1. gaseous V(OH)(OEt)3, name: triethoxo(hydroxo)vanadium: ωB97M-V//ωB97X-D3(BJ) V 3d share of the extra electron's orbital in the relaxed anion 71 %, O 2p share of the extra electron's orbital in the relaxed anion 23 %, share of the extra electron's orbital in the relaxed anion that lies outside the free atoms' occupied shells 5 %, root-mean-square radius of the extra electron's orbital in the relaxed anion 1.3 Å